r²SCAN run on tetragonal BiPtHg (space group P4/nmm, no. 129), 1.5 GPa finished: theoretical VBM–CBM gap = 0.00 eV
GGA-PBEsol run on TlIn (space group R-3m) finished: theoretical VBM–CBM gap = 0.00 eV [experimental value: TlIn (phase not stated): band gap = 0 eV (a metal, no gap)]
GGA-PBEsol run on InTi2C MAX phase, -1.5% biaxial strain parallel to (11-20) finished: theoretical VBM–CBM gap = 0.00 eV [experimental value: unstrained InTi2C (P63/mmc): band gap = 0 eV (a metal, no gap)]
PBE+D3 run on SnSiC2 (space group P-4m2), -1.5% biaxial strain in the (110) plane (remark: doubtful) finished: theoretical VBM–CBM gap = 1.02 eV
AM05 run on trigonal Al2InScN4 (space group P3m1, no. 156) finished: theoretical VBM–CBM gap = 1.63 eV
WC run on monoclinic Mg4Pb4S7Se (space group Cm, no. 8), -1% biaxial strain parallel to (100) finished: theoretical VBM–CBM gap = 1.28 eV
HSE06@PBE run on monoclinic SnGeSiN4 (space group Pm, no. 6) finished: theoretical VBM–CBM gap = 3.10 eV
GGA-PBEsol run on orthorhombic Ga2Hg2Mn (space group Fmmm, no. 69), -3.6% biaxial strain parallel to (001) (remark: not the ground state) finished: theoretical VBM–CBM gap = 0.00 eV